First-principles data

| formula | case | theory | remark | result |
|---|---|---|---|---|
| the reaction PtF5* → PtF4* + F* on Pt(111) | - | r²SCAN+rVV10//rev-vdW-DF2 | this method puts whole depositions too far uphill | reaction energy (each species adsorbed separately) -0.53 eV |
| otherwise clean Ge(001) surface in its 2×1 reconstruction under −1.5% in-plane strain | reaction PH2* → PH* + H* (decomposition of an adsorbed fragment; the group's H moves to a surface Ge atom that is two bonds from its site, and its P atom bonds to a surface Ge atom that is two bonds from its site) at the two atoms of one dimer (Ge-PH2 and Ge-H), 2.48 nm² supercell | RPBE//r²SCAN+rVV10 | not checked against measurements | reaction energy (to the product, at the best site found) 0.15 eV |
| CCCHCCC* → CCHCC* + C2* on the Al/Ir-terminated IrAl(110) surface with 15.6 preadsorbed Al atoms/nm² | supercell area of 1.02 nm² | rev-vdW-DF2 | not checked against measurements; the surface itself rearranges; an adsorbed state may be short-lived | reaction energy (each species adsorbed separately) 0.49 eV |
| otherwise H-passivated Si(001)-(2 × 1) surface | reaction SnH3* + H* → SnH2* + H2(g) (elimination from an adsorbed fragment; the group's H leaves with the other site's H) at the two atoms of one dimer (Si-SnH3 and Si-H), cell area 2.36 nm² | rev-vdW-DF2//r²SCAN+rVV10 | not checked against measurements | reaction energy (to the separated products, at the best site found) 0.97 eV |
| surface reaction H2O* + Cl* → HCl* + OH* on D0₂₃-structured ZrAl3(110) terminated by Al | - | r²SCAN+rVV10//rev-vdW-DF2 | not checked against measurements | reaction energy (each species adsorbed separately) 0.53 eV |
| bare α-quartz SiO2(0001), closed by siloxane bridges | reaction MeOH → OMe* + H* (dissociative adsorption), 1.44 nm² cell | RPBE//r²SCAN+rVV10 | not checked against measurements | reaction energy (from the separated reactants to the product, at the best site found) -0.39 eV |
| amorphous Al3O3N | reaction Al-N + H2 → Al-H + H-N of one molecule with one Al-N bond, at one 2.04 Å bond picked for a low transition state, with the attacked Al bonded to 1 O and 3 N, and the leaving N to 4 Al at angles of 107°, 110° and 112° to the bond | PBE0-D3(BJ) on r²SCAN+rVV10 geometries | the same calculation in r2SCAN+rVV10 missed its lab check on reaction energies; a learned potential made the glass; the search is unsure in glasses with a metal | reaction energy (from the free gas and the empty glass, negative if favourable) 0.09 eV |
| the reaction NH3* → NH2* + H* on Ir(211) precovered with 1.8 CH2CHCH2 per nm² | 1.09 nm² cell | RPBE//rev-vdW-DF2 | not checked against measurements | reaction energy (each species adsorbed separately) -0.66 eV |
| reaction Al(hfac)(CH3)* → Al(CH3)* + hfac* on Al/Cu-terminated η2-CuAl(001) (axes b < c < a) | hfac: hexafluoroacetylacetonate | rev-vdW-DF2 | this method puts whole depositions too far uphill | reaction energy (each species adsorbed separately) 1.19 eV |
| bare ZrN(100) | etch step *Zr + *NH2 + HCl(g) → *Zr-Cl + NH3(g) (HCl turning NH2 into NH3; once the site has reacted with 2 HCl), 1.36 nm² cell | rev-vdW-DF2//r²SCAN+rVV10 | not checked against measurements; other bonds change too | reaction energy (from the separated reactants to the separated products, at the best site found) -1.05 eV |
| bare β-Ga2O3(010) | ligand transfer O* + TiF4 → O-TiF3* + F*, which hands F to a top Ga atom (originally bonded to 3 O), 1.37 nm² cell | ωB97M-V//r²SCAN+rVV10 | not checked against measurements; includes a rearrangement of the surface; other bonds change too; the surface is metastable, as it has a lower form | reaction energy (from the separated reactants to the product, at the best site found) -3.94 eV |
| reaction iPr-amd* → CH3CH(CH3)NCCH3* + CH3CH(CH3)N* on Al-terminated NiAl(100) | iPr-amd: N,N'-diisopropylacetamidinate | RPBE//rev-vdW-DF2 | not checked against measurements | reaction energy (each species adsorbed separately) -0.54 eV |
| *CH3CH2OH → *CH3CH2O + *H on C6H6*-precovered Mo(110), 1.7 C6H6* nm⁻² | supercell area of 1.75 nm² | rev-vdW-DF2 | not checked against measurements | reaction energy (each species adsorbed separately) -1.68 eV |
| bare NiO(100) | ligand transfer O* + CCl4 → O-CCl3* + Cl*, which hands Cl to a top Ni atom (originally bonded to 5 O), 1.38 nm² cell | rev-vdW-DF2//r²SCAN+rVV10 | not checked against measurements; other bonds change too | reaction energy (from the separated reactants to the product) -2.68 eV |
| the reaction SiBrI* → SiBr* + I* on Sc/Si-terminated ScSi(010) (axes c < a < b) | - | optB88-vdW//rev-vdW-DF2 | not checked against measurements; an adsorbate has partly split | reaction energy (each species adsorbed separately) -1.67 eV |
| the reaction Al(CH3)* → Al* + CH3* on Al-terminated γ-TiAl(110) precovered with 15.3 Al per nm² | 1.37 nm² cell | optB88-vdW//rev-vdW-DF2 | this method puts whole depositions too far uphill | reaction energy (each species adsorbed separately) -0.04 eV |